Simulation summary

LAK on r2SCAN geometries run on amorphous phase of InGaZnO4 (270 K/ps quench), Zn atom (bonded to 4 O; 2.36 Å from the defect) at interstitial H (charge +1; as a hydroxyl; nearest metals Zn at 2.4 Å, In at 2.6 Å, Ga at 2.6 Å, In at 2.8 Å and In at 2.9 Å) (remark: such values missed their lab check; a learned potential made the glass) finished: ⁶⁷Zn quadrupolar coupling constant C_Q = -24.4 MHz